{"compound": "ferroelectric orthorhombic HfO2", "system": "magnesium–carbon defect pair (Mg_Hf–C_O), charge +4, at a 4-fold site of O, C1 symmetry, local vibrational mode: the 3rd highest of 4, mostly of atoms other than the defect's C and Mg", "method": "HSE06 at r²SCAN's lattice", "remark": "its lab check passed, but had no case like this", "harmonic wavenumber [cm-1]": 1111}
{"compound": "4H-SiC", "system": "vacancy–phosphorus defect pair (v_Si–P_Si), 4H polytype, charge -1, Cs symmetry, local vibrational mode: the highest of 2, mainly a stretch of C-P", "method": "DFT-r2SCAN", "harmonic wavenumber [cm-1]": 1026, "harmonic wavenumber (¹³C in place of ¹²C at a C 1.70 Å from the defect's P) [cm-1]": 997}
{"compound": "bare Ir(111)", "system": "band of the symmetric Ir-O stretch of O bonded to three Ir (one mode per cell) at the reacting site after the step MoO2Cl2 → MoOCl2* + O*, 1.0 nm² cell", "method": "r²SCAN+rVV10", "remark": "such values missed their lab check in r2SCAN+rVV10; the product may have lower forms", "harmonic wavenumber [cm-1]": 535}
{"compound": "α-cristobalite SiO2(101) with 4.9 single silanols per nm²", "system": "band of the torsion of OH bonded to Si (mixed with the skeletal bend at C bonded to three C and Ru; one mode per cell) at the reacting site after the step O-H* + Ru(EtCp)(dmpd) → O-Ru(dmpd)* + EtCpH (dmpd = 2,4-dimethylpentadienyl), 1.6 nm² cell", "method": "rev-vdW-DF2", "remark": "such values missed their lab check in r2SCAN+rVV10; the product may have lower forms; less sure, as it couples to atoms that were held", "harmonic wavenumber [cm-1]": 570}
{"compound": "2H-WSe2", "system": "vacancy–nitrogen defect pair (v_Se–N_Se), 2H polytype, at the measured lattice, charge -1, C1 symmetry, local vibrational mode: the 3rd highest of 4", "method": "DFT-r2SCAN", "remark": "the ground state's spin is unsure", "harmonic wavenumber [cm-1]": 539, "harmonic wavenumber (¹⁵N in place of ¹⁴N at the defect's N) [cm-1]": 522}
{"compound": "otherwise H-passivated Ge(001)-(2×1) surface", "system": "band of the wag of BH2 bonded to two Ge (one mode per cell) at the reacting site after the step B2H6(g) → BH3* + BH3(g) (at the two atoms of one dimer (bare Ge and bare Ge)), A_cell = 2.6 nm²", "method": "rev-vdW-DF2", "remark": "the product may have lower forms", "harmonic wavenumber [cm-1]": 695}
{"compound": "adsorbate-free amorphous InGaZnO4", "system": "band of the symmetric C-H stretch of CH3 bonded to Al (the lower in wavenumber of 2 such; one mode per cell) at the reacting site before the step AlMe2* → AlMe* + Me* (earlier: AlMe3 monomer dissociates at its bond to Me), A_cell = 1.2 nm²", "method": "rev-vdW-DF2", "remark": "such values missed their lab check in r2SCAN+rVV10; one small patch, and a learned potential made the glass", "harmonic wavenumber [cm-1]": 2874}
{"compound": "hydroxylated α-Al2O3(0001), with 15.3 bridging OH per nm²", "system": "band of the skeletal bend at C bonded to O and Ru (mixed with the skeletal bend at Ru bonded to six C and O; the higher in wavenumber of 2 such; one mode per cell) at the reacting site after the step Ru(chd)(CO)3 → Ru(chd)(CO)2* + CO (chd = 1,3-cyclohexadiene), 1.4 nm² cell", "method": "r²SCAN+rVV10", "remark": "such values missed their lab check in r2SCAN+rVV10; the product may have lower forms; less sure, as it couples to atoms that were held", "harmonic wavenumber [cm-1]": 568}
{"compound": "Si(110) with adsorbed H covering the rest of the surface", "system": "band of the Ge-Si stretch of SiH2 bonded to Cl and Ge (one mode per cell) at the reacting site after the step SiH2Cl2(g) → SiH2Cl* + Cl* (at two bonded surface atoms (bare Ge and bare Ge)), A_cell = 1.3 nm²", "method": "DFT-PBEsol", "remark": "the product may have lower forms; less sure, as it couples to atoms that were held", "harmonic wavenumber [cm-1]": 330}
{"compound": "zincblende GaAs", "space_group": "No. 216", "system": "oxygen–gallium defect pair (O_As–Ga_As), charge +1, C1 symmetry, local vibrational mode: the 2nd highest of 2", "method": "DFT-r2SCAN", "remark": "the ground state's spin is unsure; a nearby empty level may soften the modes too much; the cell may be too small", "harmonic wavenumber [cm-1]": 408, "harmonic wavenumber (64-site cell, one k-point) [cm-1]": 407, "harmonic wavenumber (¹⁸O in place of ¹⁶O at the defect's O) [cm-1]": 386}
{"compound": "A-La2O3", "system": "oxygen–hydrogen defect pair (O_i–H_i), charge +1, at a 6-fold site of O, C1 symmetry, local vibrational mode: the 2nd highest of 4, a bend or wag of H across its bond to O", "method": "DFT-r2SCAN", "harmonic wavenumber [cm-1]": 1131, "harmonic wavenumber (D in place of the defect's H) [cm-1]": 804}
{"compound": "cubic Y2O3", "space_group": "No. 206", "system": "hydrogen–vacancy defect pair (H_i–v_Y), charge -2, C1 symmetry, local vibrational mode: the 3rd highest of 3 found about its light atoms, a bend or wag of H across its bond to O", "method": "RPBE at r²SCAN's lattice", "remark": "its lab check passed, but had no case like this", "harmonic wavenumber [cm-1]": 657}
{"compound": "wurtzite GaN", "system": "magnesium–lithium defect pair (Mg_Ga–Li_Ga), charge -1, C1 but nearly Cs symmetry, local vibrational mode: the 4th highest of 5, in a phonon gap", "method": "DFT-r2SCAN", "remark": "its lab check passed, but had no case like this; a nearby empty level may soften the modes too much", "harmonic wavenumber [cm-1]": 393, "harmonic wavenumber (⁶Li in place of ⁷Li at the defect's Li) [cm-1]": 403}
{"compound": "CuAu-I ordered InGaAs2", "space_group": "No. 115", "system": "vacancy–sulfur defect pair (v_Ga–S_As), In and Ga in alternate (001) planes (the real alloy is mostly random), charge -2, Cs symmetry, local vibrational mode: the highest of 2, mainly a stretch of Ga-S", "method": "HSE06 at r²SCAN's lattice", "harmonic wavenumber (64-site cell, one k-point) [cm-1]": 290}
{"compound": "zincblende SiGe", "system": "vacancy–boron defect pair (v_Si–B_Ge), an ordered alloy, charge +1, C3v symmetry, local vibrational mode: the 2nd highest of 4, mostly of atoms other than the defect's B, degenerate, in a phonon gap", "method": "PBEsol at r²SCAN's lattice", "remark": "its lab check passed, but had no case like this", "harmonic wavenumber (64-site cell, one k-point) [cm-1]": 322}
{"compound": "wurtzite AlN", "system": "silicon–boron defect pair (Si_Al–B_Al), charge -1, C1 symmetry, local vibrational mode: the highest of 4, mainly a stretch of N-Si", "method": "HSE06 at r²SCAN's lattice", "harmonic wavenumber [cm-1]": 980}